ordered Hf₀.₅Zr₀.₅Hg in P4mm
functional: hybrid DFT (HSE06)
remark: without LO-TO splitting
highest phonon wavenumber at q = 0 (without LO–TO splitting): 172 cm⁻¹

SbSBr (antimony sulfide bromide) in C2/m, at 8 GPa
functional: rVV10
remark: without LO-TO splitting
highest phonon wavenumber at q = 0 (without LO–TO splitting): 324 cm⁻¹

YOH in R-3m
functional: DFT (r2SCAN)
remark: without LO-TO splitting
highest phonon wavenumber at q = 0 (without LO–TO splitting): 1122 cm⁻¹

SnPbGe₂ in Pmc2₁
functional: DFT (r2SCAN)
remark: without LO-TO splitting
highest phonon wavenumber at q = 0 (without LO–TO splitting): 226 cm⁻¹